DFT results

According to r²SCAN+U, Sr3Fe2PdO9 [P-3m1] has a net magnetization of 0.56 μB per atom. According to r²SCAN, ZrTaSn [I4/mmm] has an elastic tensor component C11 of 164 GPa, an elastic tensor component C12 of 146 GPa, an elastic tensor component C13 of 93.5 GPa, an elastic tensor component C33 of 253 GPa, an elastic tensor component C44 of 49.3 GPa and an elastic tensor component C66 of 141 GPa. According to r²SCAN+rVV10, RbICl6 [C2/c] has a density of states effective mass for electrons of 4.7 m_e, an effective conduction band density of states (300 K) of 2.6e+20 per cm³, a CB1–CB2 separation of 0.06 eV, an effective hole mass of 1.8 m_e, a m_h* (DOS) of 1.6 m_e and an effective valence band density of states (300 K) of 5.1e+19 per cm³. At the r²SCAN+rVV10 level, NaTlPuCl6 [P-31c] shows an average volume per atom of 30.9 Å³/atom. At the r²SCAN level, Ti2TaIn [P4/mmm] shows a volume-specific absorption cross-section σ_abs/V of a small sphere in H₂O (400–700 nm) of 13 μm²/μm³ and a volume-specific absorption cross-section σ_abs/V of a small sphere in H₂O (700–1350 nm) of 5.1 μm²/μm³. At the r²SCAN + SOC level, Na3RhH6 [Pnma] shows a valence-band spin-splitting energy of 0.00 meV, a linear spin-splitting coefficient for holes of 0.00 eV Å, a spin-orbit-induced spin splitting in the conduction band of 0.00 meV and a conduction band spin splitting parameter α_c of 0.00 eV Å. According to r²SCAN+rVV10, chalcopyrite CdGeAs2 [I-42d] has a Cd 4d electron count per atom (filled states) of 10, a barycentre of the filled part of the Cd 4d band referenced to the valence band edge E_v of -8.68 eV, a Ge 4s electron count per atom (filled states) of 1.3, a barycentre of the filled part of the Ge 4s band referenced to the valence band edge E_v of -9.65 eV, a Ge 4p electron count per atom (filled states) of 2.4 and an As 4s electron count per atom (filled states) of 1.7. According to r²SCAN, perovskite LaTmO3 has a Pugh ratio (K/G) of 2.11, a longitudinal wave speed c_L of 5.63 km s⁻¹, a transverse speed of sound of 3.04 km s⁻¹, an average elastic wave velocity v_m of 3.39 km s⁻¹, a θ_Debye of 412 K and a minimum lattice thermal conductivity κ_min of 1.1 W/m·K. At the r²SCAN level, Y3ZnAl3Si2 [P-62m] shows a real part of the dielectric function at 633 nm of 6.6 and an imaginary relative permittivity (2nk) at 633 nm of 29. At the r²SCAN level, Sc6MgZr [P4/mmm] shows an EFG V_zz (Mg) of 0.49 ×10²¹ V/m², an asymmetry parameter of the electric field gradient at Mg of 0.00, a Mg quadrupolar coupling magnitude of 2.37 MHz, a highest pure quadrupole resonance frequency of magnesium of 0.711 MHz, an EFG V_zz (Zr) of 1.63 ×10²¹ V/m² and an asymmetry parameter of the electric field gradient at Zr of 0.00. According to r²SCAN, SmZn12 [I4/mmm] has an optical reflectivity R at 450 nm of 71 %, an optical reflectivity R at 550 nm of 66 %, an optical reflectivity R at 633 nm of 60 % and an optical reflectivity R at 650 nm of 60 %. At the r²SCAN+rVV10 level, C6H5N3 [P21/m] shows a C 2p electron count per atom (filled states) of 2.6, a barycentre of the filled part of the C 2p band referenced to the valence band edge E_v of -5.07 eV, a H 1s electron count per atom (filled states) of 0.6, a barycentre of the filled part of the H 1s band referenced to the valence band edge E_v of -7.17 eV, a N 2p electron count per atom (filled states) of 3.7 and a barycentre of the filled part of the N 2p band referenced to the valence band edge E_v of -4.52 eV.